Computed values

Calculations on a Ni_Ga center in beta-Ga₂O₃ (Ga site with O coordination number 6 and average bond distance 2.00 Å, supercell moment 1 μB for charge 0, 2 μB for charge -1) with hybrid DFT (HSE06) (remark: a lower electronic state was found; the host also self-traps holes; from an extrapolated curve; such barriers missed their lab check, and real ones can be far lower) yield a ΔEb for hole capture, q = -1 (classical, from potential energy curves along the configuration coordinate) of 0.12 eV.

Calculations on hydrogen interstitial defect in a-In-Zn-O, In/Zn = 1/1 (q = -1, d(H–Zn) = 1.68 Å, d(H–In) = 1.79 Å, d_min(H···O) = 2.44 Å) with DFT (r2SCAN) (remark: a learned potential made the glass; this method's wavenumbers just missed their lab check) yield a highest harmonic vibrational frequency of H of 1891 cm-1 and a Bader charge of H of -0.43 e.

Calculations on interstitial S at the asymmetric 52.2° grain boundary (3 -4 0)/(2 -11 10) (Σ75) in fcc Cu (site ranked 1 of 62 from the most stable by a learned potential, 1.04 solute atoms per nm²) with DFT (PBEsol) (remark: not checked against measurements; the solute changed the boundary's structure) yield a segregation energy, E_seg = E(segregated) − E(most stable site in bulk Cu) of -1.04 eV.

With DFT (r2SCAN), we obtain for Cd on Hf's site in monoclinic HfO2 [P21/c] a number of singly occupied orbitals in the 0 charge state of 0.0, a number of singly occupied orbitals in the -1 charge state of 1 and a number of singly occupied orbitals in the -2 charge state of 0.0.

Calculations on the etch step *RuO2Cl + *Cl → RuO2Cl2(g) (the Ru is an adatom, and takes Cl from the terrace) on Ru(0001) with 4.0 Cl per nm² on its terrace (1.01 nm² cell) with rev-vdW-DF2//r²SCAN+rVV10 (remark: not checked against measurements) yield an energy of reaction with the products at infinite separation of 5.47 eV, an E_rxn to the adsorbed product state of 0.27 eV and a desorption energy of the product molecule of 5.20 eV.

With optB88-vdW on rev-vdW-DF2 geometries, we obtain for an ordered monolayer of the thiol C18H38S (R-SH → RS* + H*, R = octadecyl, H* on a surface anion) on bare rutile TiO2(110) (remark: not checked against measurements; sensitive to the slab's thickness; a small difference, which magnifies errors; at one density or more, protons moved, so the layer isn't quite the equation's product) a ΔE per added molecule (2.61 → 3.49 molecules/nm², ΔE < 0 favorable) of -3.1 eV.

With LAK on r²SCAN geometries, we obtain for a Ga atom (bonded to 4 O; 3.54 Å from the defect) at an O vacancy (charge 0; the missing O was bonded to 3 In and 1 Zn; nearest metals Zn at 1.7 Å, In at 1.8 Å, In at 2.6 Å, In at 3.1 Å and In at 3.3 Å) in InGaZnO₄ quenched into the amorphous state at 3 K ps⁻¹ (remark: such values missed their lab check; a learned potential made the glass; the sign means little, as η is near 1) a nuclear quadrupole coupling constant C_Q of ⁷¹Ga of -11.0 MHz.

With transition-state theory on optB88-vdW//r²SCAN+rVV10, we obtain for the reaction Mo(CO)6 → Mo(CO)5* + CO at a full inhibitor layer of HCOOH (bound by HCOOH + OH* → CHO2* + H2O; 4.5 per nm²) on a-Al₂O₃ (7.2 OH/nm²) (A = 1.11 nm², P = 10 Pa) (remark: not checked against measurements; from a constrained structure, not a true saddle; one patch of a glass that a learned potential made; the slab has a lower form; with estimated vibrations) a base-10 logarithm of the per-site net rate in s⁻¹ at 150 °C, assuming no competing reactions of -21.1, a base-10 logarithm of the per-site net rate in s⁻¹ at 250 °C, assuming no competing reactions of -17.0 and a base-10 logarithm of the per-site net rate in s⁻¹ at 350 °C, assuming no competing reactions of -14.3.